First-principles data

Calculations on the (100) surface of Ag2Zn2Sn (space group P4/mbm) (3.9 Å film) with vdW-DF3-opt1 (remark: doubtful) yield a DOS near E_F (about ±0.2 eV) of 0.367 states/eV per atom.

Calculations on Hf2B3 (space group Cmcm) with r2SCAN yield a DOS near E_F (about ±0.2 eV) of 0.266 states/eV per atom.

With PBEsol, we obtain for the (11-20) surface of Sc4InBiN2 (space group P-6m2) (8.2 Å film) a DOS near E_F (about ±0.2 eV) of 0.660 states/eV per atom.

With HSE06, we obtain for the (110) surface of LiPdH (space group P4/mmm) (9.7 Å film) a DOS near E_F (about ±0.2 eV) of 0.107 states/eV per atom.

Calculations on the (101) surface of BaRuP (space group P4/nmm) (11.2 Å film) with HSE06 yield a DOS near E_F (about ±0.2 eV) of 0.541 states/eV per atom.

Calculations on a (010) film of SrMg5In6 (about 7 Å thick ({110} on the underlying tetragonal axes), with Sn for the outermost In) with HSE06 (remark: doubtful) yield a DOS near E_F (about ±0.2 eV) of 0.447 states/eV per atom.

Calculations on the (0001) surface of Mg2Ga (space group P63/mmc) (14.4 Å film) with MS2 yield a DOS near E_F (about ±0.2 eV) of 0.370 states/eV per atom.

Calculations on the (100) surface of Li2HgHF6 (space group C2/m) (8.4 Å film) with HSE06 yield a DOS near E_F (about ±0.2 eV) of 0.321 states/eV per atom.

Calculations on the (010) surface of Ru3Pt2Ag (space group Cm) (4.1 Å film) with PBEsol yield a DOS near E_F (about ±0.2 eV) of 1.526 states/eV per atom.

With HSE06, we obtain for the (100) surface of NiAg2Al4 (space group I4mm) (5.7 Å film) (remark: doubtful: the cells may differ in a second way, such as a distortion that only some of them made, so their differences needn't come from the stated change) a DOS near E_F (about ±0.2 eV) of 0.307 states/eV per atom.

Calculations on the (100) surface of La3Si2C2 (space group I4/mmm) (9.5 Å film) with vdW-DF3-opt1 yield a DOS near E_F (about ±0.2 eV) of 0.787 states/eV per atom.

With PBEsol, we obtain for the (10-10) surface of Mg3Y3Pt2Al (space group P-62m) (19.3 Å film) (remark: doubtful) a DOS near E_F (about ±0.2 eV) of 0.749 states/eV per atom.

Calculations on the (11-20) surface of La2AgSi3 (space group P-6m2) (8.4 Å film) with r2SCAN+SOC (remark: doubtful) yield a DOS near E_F (about ±0.2 eV) of 0.610 states/eV per atom.

With PBEsol, we obtain for a thin (010)-oriented layer of AuAg4Sn (about 9 Å thick (on the ordered crystal's own axes), with Ga for the outermost Sn) (remark: doubtful) a DOS near E_F (about ±0.2 eV) of 0.407 states/eV per atom.

Calculations on the (10-10) surface of Sc3Rh4Cu (space group R-3m) (6.4 Å film) with HSE06 yield a DOS near E_F (about ±0.2 eV) of 0.360 states/eV per atom.

Calculations on the (010) surface of RbO2 (space group C2/c) (9.0 Å film) with TASK yield a DOS near E_F (about ±0.2 eV) of 1.850 states/eV per atom.

Calculations on the (110) surface of Ti2CO (space group I41/amd) (7.5 Å film) with SCAN+rVV10 yield a DOS near E_F (about ±0.2 eV) of 0.446 states/eV per atom.

Calculations on the (11-20) surface of V6Mo (space group R-3) (5.6 Å film) with vdW-DF-cx yield a DOS near E_F (about ±0.2 eV) of 1.662 states/eV per atom.

Calculations on the (101) surface of BaIr2Sn2 (space group I4/mmm) (8.3 Å film) with PBEsol yield a DOS near E_F (about ±0.2 eV) of 0.467 states/eV per atom.

Calculations on ScFeSi (space group P4/nmm) with PBEsol yield a DOS near E_F (about ±0.2 eV) of 0.881 states/eV per atom, a Hill-averaged shear modulus G_H of 63.49 GPa, a polycrystalline Young's modulus (Hill) of 162.7 GPa, an elastic stiffness constant C11 of 220.8 GPa, an elastic stiffness constant C12 of 68.75 GPa and an elastic stiffness constant C13 of 88.97 GPa.

With HSE06, we obtain for the (10-10) surface of Sc2Pt3Sn (space group P-3m1) (4.0 Å film) (remark: doubtful) a DOS near E_F (about ±0.2 eV) of 0.421 states/eV per atom.

Calculations on Au5Al (space group P-62m) with PBEsol (remark: doubtful: the k-mesh, or the interpolation on it, may be too coarse) yield a DOS near E_F (about ±0.2 eV) of 0.297 states/eV per atom.

With r2SCAN+rVV10, we obtain for the (11-20) surface of NiAuSn6 (space group R-3) (12.7 Å film) a DOS near E_F (about ±0.2 eV) of 0.447 states/eV per atom.

With HSE06, we obtain for the (11-20) surface of Zr2Ga (space group P63/mmc) (9.6 Å film) a DOS near E_F (about ±0.2 eV) of 0.767 states/eV per atom.

Calculations on the (100) surface of IrGe (space group Pnma) (8.3 Å film) with LDA yield a DOS near E_F (about ±0.2 eV) of 0.699 states/eV per atom.

With N12, we obtain for the (101) surface of Zr4CuAs (space group P4/mcc) (6.2 Å film) a DOS near E_F (about ±0.2 eV) of 1.332 states/eV per atom.

With LDA, we obtain for the (11-20) surface of Zr3C2 (space group R-3m) (6.6 Å film) a DOS near E_F (about ±0.2 eV) of 0.838 states/eV per atom.

With HSE06, we obtain for the (101) surface of RhPdBi4 (space group P4/mmm) (11.6 Å film) (remark: doubtful: the k-mesh, or the interpolation on it, may be too coarse) a DOS near E_F (about ±0.2 eV) of 0.363 states/eV per atom.

Calculations on the (010) surface of Rh2CuAl8 (space group C2/m) (6.8 Å film) with HISS yield a DOS near E_F (about ±0.2 eV) of 0.326 states/eV per atom.

With vdW-DF3-opt1, we obtain for the (110) surface of WRu2Zn (space group P4/mmm) (6.5 Å film) a DOS near E_F (about ±0.2 eV) of 0.974 states/eV per atom.

Calculations on the (100) surface of CoPdNi (space group C2/m) (21.3 Å film) with HISS yield a DOS near E_F (about ±0.2 eV) of 0.258 states/eV per atom, a spin polarization near the Fermi level of -20.66 % and a maximum atom-resolved spin moment of 2.361 μB.

Calculations on the (101) surface of Cu2Al5 (space group I4/mmm) (8.3 Å film) with r2SCAN (remark: doubtful) yield a DOS near E_F (about ±0.2 eV) of 0.331 states/eV per atom.